First-principles data

At the HSE06 + one-dimensional multiphonon theory level, a K–C defect pair (K_{i}–C_{O}) in alpha-quartz silica (No. 154) (spin state with total moment 1 μB for defect charge 0 and 0 μB for defect charge -1) (remark: other routes probably dominate; such values missed their lab check badly, and real capture can be far faster) shows a direct non-radiative multiphonon capture cross-section for electrons at 300 K, defect initially in charge state 0 of 1.3e-24 cm², a direct non-radiative multiphonon capture cross-section for electrons at 450 K, defect initially in charge state 0 of 7.3e-24 cm², a direct multiphonon rate coefficient for electron capture at T = 300 K into the defect with initial charge q = 0 of 2.2e-17 cm³/s and a local Arrhenius activation energy of the electron-capture cross-section σn at about 300 K, trap charge 0 before capture of 0.08 eV.

At the harmonic transition-state theory on rev-vdW-DF2 level, the reaction MoOCl4* → MoOCl3* + Cl* on Mo(321) precovered with 7.2 CO per nm² (1.11 nm² cell) (remark: this method missed its lab check on clean surfaces' barriers; the layer rearranges into a higher form than its reference, and a lower one may exist; it may split as it lands; may be too fast, as any rise to the separated fragments isn't counted) shows a decadic logarithm of the forward rate coefficient in s⁻¹ at 200 °C of 9.3, a decadic logarithm of the forward rate coefficient in s⁻¹ at 300 °C of 9.9 and a decadic logarithm of the forward rate coefficient in s⁻¹ at 400 °C of 10.4.

At the PBEsol on HSE06 geometries level, a vacancy–Bi defect pair (V_{Si}–Bi_{Si}) in Si (silicon) (charge 0, spin 1/2, about Cs symmetry, nucleus: Si with 3 Si at 2.34 to 2.35 Å and 1 Bi at 2.71 Å, 4.52 Å from the atom with the most spin, mean of 2 alike) (remark: the ground state is unsure; may be spin-contaminated; the isotropic part lacks core polarization) shows an isotropic ²⁹Si hyperfine parameter A_iso of -21.3 MHz and an anisotropic ²⁹Si hyperfine constant b (A∥ = a + 2b) of -6.00 MHz.

At the r²SCAN-D4//ωB97X-D3(BJ) level, e⁻ + CuF(hexafluoroacetylacetonate) → CuF + rearranged hexafluoroacetylacetonate⁺ + 2 e⁻ in the gas phase (hfac: hexafluoroacetylacetonato) (remark: not checked against measurements) shows a thermochemical onset at 0 K of 13.77 eV.

According to r²SCAN+rVV10//rev-vdW-DF2, AlH2(CH3)(ads) → AlH2(ads) + CH3(ads) on mixed-terminated (Al/Ru) RuAl(110) (remark: the same calculation in rev-vdW-DF2 missed its lab check; a bond is so stretched that an adsorbate may be little more than its pieces; the barrier may be far too high, as the path may not begin at the reactant's lowest pose; no saddle, as the path falls straight to the products; the slab's lower magnetic state isn't used) has an energy of the highest point on the proposed path relative to the adsorbed reactant of 1.32 eV.

At the r²SCAN on r²SCAN+rVV10 geometries level, a W atom (in Cl4W; bonded to 4 Cl, and to 2 Si and 2 Ti of the surface) of reacted WCl5 (split into Cl4W (on Si and Ti) and Cl (on Ti)) on bare TiSi2 (001) substrate (C54 phase) (0.64 nm⁻² coverage) (remark: the thin slab distorts; the surface is metastable, as it has a lower form; other products may be lower) shows a Bader charge on W in the ground state of 0.85 e, a q_Bader(W) with the core hole (hole charge included) of 0.34 e, a ground-state spin moment localized on W of 0.74 μ_B, a spin moment on the tungsten atom in the core-hole final state of 0.01 μ_B and a core-hole-induced increase in the adsorbate's Bader electron count (overestimates CT) of 1.36.

At the DFT (r2SCAN) level, a H–P defect pair (H_{i}–P_{Si}) in HfSiO4 (hafnium silicate) (No. 141) (charge -2, atom: P with 3 O at 1.57 to 1.60 Å and 1 Si at 2.30 Å, part of the defect) shows a ground-state Bader charge of P of 2.28 e.

At the LAK on r²SCAN geometries level, a Zn atom (bonded to 4 O at 1.90 to 2.05 Å) in a-GaZnO (Ga:Zn = 1:1) (no defects, quench #6) (remark: such values missed their lab check; a learned potential made the glass) shows a ⁶⁷Zn quadrupole coupling C_Q (eQV_zz/h) of -22.6 MHz.

At the ωB97M-V/SMD//B3LYP-D4 level, HF2⁻-mediated Si–O bond scission in aqueous SiF3-OZr(OH)3 (a molecular model of zirconium silicate) (associative attack at 1 molar etchant, with 3 more water molecules included explicitly) (remark: this method missed its lab check; the metal has fewer neighbors than in many solids, so may react far more easily than its film; the metal may hold too few waters; forms with a further bridge, which can be much lower, were left out) shows a gas-phase electronic energy term in the Gibbs free energy barrier ΔG‡ at 25 °C of 7.0 kJ/mol, an implicit solvation contribution to the free energy barrier at 25 °C of 60.3 kJ/mol, a ΔZPVE term in ΔG‡ (25 °C) of -7.5 kJ/mol, a thermal enthalpy term in the activation free energy at 25 °C of 2.0 kJ/mol and a −TΔS‡ at 25 °C of -6.1 kJ/mol.

At the r²SCAN ΔSCF level, the O atom (of those within 4 Å) whose 1s level changes most at an O vacancy holding two H (charge 0) in a-InZnO (In:Zn = 1:5) (remark: not checked against measurements; a learned potential made the glass) shows a mean O 1s binding energy of 6 sites minus that of all O atoms in the defect-free film of -0.39 eV, an O 1s core-level binding energy shift relative to the O average in the defect-free film (minimum over 6 sites) of -0.82 eV, an O 1s binding energy minus its mean over O atoms in the defect-free film, highest of 6 sites of 0.13 eV and a 1σ spread of the O 1s core-level binding-energy shift over 6 sites of 0.33 eV.

At the rev-vdW-DF2 level, an ordered monolayer of the carboxylic acid C19H38O2 (R-COOH → RCOO* + ½ H2, R = octadecyl) on bare ZrN(100) (3.82 molecules per nm², 2 per cell) (remark: not checked against measurements) shows a reaction energy per molecule relative to the uncoated surface and gas-phase molecules (negative = favorable) of -4.39 eV, a grafting energy per unit area from the vapour onto the ungrafted surface (negative = favourable) of -16.8 eV/nm² and a work function of the surface without the monolayer of 2.72 eV.

According to RPBE on rescaled rev-vdW-DF2 geometries, outward diffusion of O at the TiN(100) surface (1.4 O/nm², subsurface (≤ 2.15 Å deep) → surface, most stable site of each) (remark: not checked against measurements; a host atom moved far off its site) has an effective barrier for the overall process, ZPE not included of 0.00 eV.

According to PBEsol + defect scattering theory, N at a vacancy of Ni near Ni on Al's site in Ni2Al3 (No. 164) (on one Al 2d site) (remark: not checked against measurements; another form has nearly the same energy) has a direction-averaged residual resistivity per atomic percent in the dilute limit of 38.1 μΩ cm per at.%.

According to HSE06-D3(BJ)//r²SCAN+rVV10, the etch step (*Si)2SiCl2 + Cl(g) → (*Si)SiCl3 + *Si• (Cl• breaking the Si-Si back bond; once the site has reacted with 1 Cl2) on Si0.5Ge0.5(100)-(2×1), with one Cl on each dimer atom (at a site where one Si atom starts bonded to Cl at 2.04, Cl at 2.06, Si at 2.33, Si at 2.34 Å, 1.22 nm² cell) (remark: not checked against measurements; includes the strain of a crowded layer; one random arrangement of the alloy; without the halogen atom's spin-orbit coupling) has an adsorption energy before reaction (negative if bound) of -0.31 eV.

According to hybrid DFT (HSE06), Co diffusing interstitially in hexagonal lanthana (path: the lowest for long-range travel within one plane, charge +1) (remark: the supercell may bias an open shell's anisotropy; not checked against measurements) has a biaxial strain sensitivity of the activation energy for migration, (001) plane, tension positive of -69 meV/%, a min. dE_m/dε over orientations (uniaxial stress ∥ [100], tensile ε > 0) of -42 meV/% and a (∂Em/∂ε)_max over orientations, uniaxial stress along [100], tension positive of 43 meV/%.

According to transition-state theory on PBEsol with r²SCAN+rVV10's prefactor, a lone nickel adatom on monolayer MoSe2 (remark: the same calculation in r2SCAN+rVV10 missed its lab check on barriers) has a single-path hopping rate in the most favorable direction at 25 °C of 0.00031 s⁻¹, a single-path hopping rate in the most favorable direction at 100 °C of 0.58 s⁻¹, a single-path hopping rate in the most favorable direction at 250 °C of 3000 s⁻¹ and a single-path hopping rate in the most favorable direction at 400 °C of 350000 s⁻¹.

According to optB88-vdW//rev-vdW-DF2, the reaction CH2CCH* → CH2C* + CH* on Pt(111) (remark: not checked against measurements) has a reaction energy with each species adsorbed separately of -0.55 eV.

At the r²SCAN-D4//ωB97X-D3(BJ) level, the homogeneous gas-phase protolytic reaction between Nb(NH2)F4 and NH3 producing Nb(NH2)2F3 and HF (remark: the same calculation in ωB97M-V missed its lab check on activation energies; the saddle lies below the separated products) shows an enthalpy barrier at 298 K with respect to the free reactants on the singlet potential energy surface of 57.0 kJ/mol.

According to hybrid DFT (HSE06), substitutional Fe on the In site (Fe_{In}) in InP (indium phosphide) (-1 charge state, S = 2, approximate D2d symmetry) has a total spin population on the Fe atoms of 3.67 electrons, a total spin population on the In atoms of 0.13 electrons and a total spin population on the P atoms of 0.20 electrons.

According to PBE0-D3(BJ)//ωB97X-D3(BJ), gas-phase La(OAc)2⁺ production via e⁻ + La(OAc)3 → La(OAc)2⁺ + OAc + 2e⁻ (remark: not checked against measurements) has a thermochemical onset at 0 K of 10.62 eV.

At the r²SCAN-D4//ωB97X-D3(BJ) level, the silylation channel of the gas-phase ZrF4 + SiH2Cl2 reaction leading to Zr(SiHCl2)F3 + HF (remark: not checked against measurements; an atom bridges the metal and another atom in the product) shows a heat of reaction ΔH at 298 K of 221.4 kJ/mol.

According to hybrid DFT (HSE06), substitutional Mo on the Ti site (Mo_{Ti}) in tetragonal STO (No. 140) (spin state with total moment 0 μB for defect charge +2 and 1 μB for defect charge +1) (remark: depends on the cell's size; may include a distortion of the host itself; such values missed their lab check) has an emission FWHM at 0 K for hole capture in charge state +1 of 0.57 eV.

At the harmonic transition-state theory on r²SCAN+rVV10//rev-vdW-DF2 level, the reaction Mo((CH3)3CN)2(N(CH3)2)2* → Mo((CH3)3CN)2(CH3NCH2)(N(CH3)2)* + H* on Si-terminated tetragonal MoSi2(112) precovered with 4.8 Cl per nm² (slab area 1.65 × 10⁻¹⁴ cm² per cell) (remark: the same calculation in rev-vdW-DF2 missed its lab check on clean surfaces' barriers; the surface itself rearranges; the layer rearranges into a higher form than its reference, and a lower one may exist; may be too fast, as any rise to the separated fragments isn't counted) shows a decadic logarithm of the forward rate coefficient in s⁻¹ at 200 °C of -6.5, a decadic logarithm of the forward rate coefficient in s⁻¹ at 300 °C of -3.5 and a decadic logarithm of the forward rate coefficient in s⁻¹ at 400 °C of -1.4.

According to ωB97M-V/SMD//B3LYP-D4, Zr–O bond cleavage in Zr(OH)3-OZr(OH)3 (a cluster model of ZrO2) by OH⁻ in aqueous solution (no further explicit waters, etchant at 1 mol/L, hydrolysis) (remark: this method missed its lab check; includes the metal's uptake of water; the metal may hold too few waters; with so few waters the separated reactants lie too high, so the etchant seems too reactive; forms with a further bridge, which can be much lower, were left out) has a ΔEel(separated reactants → reactant complex) of -132.1 kJ/mol, a ZPE-uncorrected electronic energy of the Zr–O scission saddle point relative to the separated-reactant limit of -61.2 kJ/mol and an Eel(product complex) − Eel(separated reactants) of -61.4 kJ/mol.